crystal, case, functional, result
"one V atom on suspended single-layer 1H-MoS2 with two adjacent S2 double vacancies, each an empty column", at the transition state for passing through, r2SCAN+rVV10, distortion energy of the sheet 1.55 eV
gaseous HfCl3(OH), name: trichloro(hydroxo)hafnium, ωB97X-D3(BJ), net atomic charge of hafnium in the Hirshfeld scheme 0.72 e; Hirshfeld charge per Cl atom -0.19 e; sum of Hirshfeld atomic charges over the OH ligand -0.15 e